Calculated properties

Calculations on hexagonal LaPt3B (P6/mmm) (biaxial ε_∥ = -0.8%, (0001) plane) with r2SCAN yield an average volume per atom of 17.5 Å³/atom.